Crystal; Space group; Method; Formation energy per atom [eV atom⁻¹]
K2TiAs2; Ibam; r2SCAN+rVV10; -0.81